We ran DFT (r2SCAN) on LiTa<sub>3</sub>Os<sub>4</sub> (Im-3m) and found that its volume is 15 Å³/atom.
When WMnIr<sub>2</sub> (P4/mmm) is calculated with DFT (r2SCAN), the volume is 14 Å³/atom.